compound & system & theory & remark & result \\
\hline
HF adsorbed on a bare AlN(10-10) slab & coverage 1.08 per nm², reacted: split into F (on Al) and H (on N), 1 F-H bond opened & r²SCAN+rVV10 & - & shortest bond from adsorbate F to surface Al 1.67 Å; shortest bond from adsorbate H to surface N 1.02 Å \\
CH3F adsorbed on a bare NiAl(110) slab & 1.08 intact molecules per nm² & r²SCAN+rVV10 & - & shortest bond from adsorbate F to surface Al 2.18 Å; largest change in C–F bond distance upon adsorption 0.044 Å; largest change in C–H bond distance upon adsorption -0.004 Å \\
CF4 adsorbed on an amorphous Al2O3 surface carrying 7.2 F per nm² & 0.90 intact molecules per nm² & r²SCAN+rVV10 & one small patch, and a learned potential made the glass; the surface is metastable, as it has a lower form & shortest bond from adsorbate F to surface Al 2.22 Å; largest change in C–F bond distance upon adsorption 0.055 Å \\
F2 adsorbed on a bare RuAl(110) slab & coverage 1.00 per nm², reacted: split into 2 × F (on Al and Ru), 1 F-F bond opened & RPBE & - & shortest bond from adsorbate F to surface Al 1.77 Å \\
Rh(CH3C(CH2)CH3)F5 adsorbed on Al/Rh-terminated RhAl(110) & - & rev-vdW-DF2 & some starts fell apart, so it may be short-lived & shortest F–Al bond length between adsorbate and surface 1.80 Å; maximum Rh–C bond distance in the adsorbate 2.29 Å; length of the longest C-C bond within the adsorbed species 1.50 Å; maximum Rh–F bond distance in the adsorbate 2.29 Å \\